Calculated properties

Crystal; Space group; System; Functional; Remark; Result; measured
SrMg2FeH8 (strontium magnesium iron hydride); P-3m1; neutral antisite iron on the magnesium sublattice, 36-atom simulation cell; HSE06; -; "calculated gap between the highest occupied and lowest unoccupied levels 3.086 eV; cell spin magnetic moment 4 Bohr magnetons; highest spin moment of any atom 3.552 Bohr magnetons"; -
HgZn2Se3; Imm2; (100) surface, 6.1 Å film; PBEsol; -; surface energy σ 0.36 J/m²; -
Cu2ClBr (010); Pmc21; thickness t = 19.8 Å; LDA; doubtful: it includes the strain energy of another functional's geometry; surface energy σ 0.03 J/m²; -
Si4CGe3; Pm; -; HSE06; -; calculated gap between the highest occupied and lowest unoccupied levels 0.060 eV; -
B2 AlRu; -; -; r²SCAN; -; DOS within ~0.4 eV of EF 0.674 states/eV per atom; -
Cu-Al compound CuAl3; P-3m1; cadmium replacing aluminum (next to 9 Al and 3 Cu), 1 in every 27 substituted; PBEsol; -; substitution energy 0.56 eV; -
MnFeTe2 (manganese iron telluride); P-3m1; (10-10)-oriented surface, thickness t = 14.1 Å; PBEsol; -; total magnetic moment per atom 1.25 μ_B/atom; -
GaTe (gallium telluride); R3m; isolated sheet, 3L; HSE06@PBE; doubtful; ionization potential 4.98 eV; GaTe (C2/m): ionisation energy 4.95 eV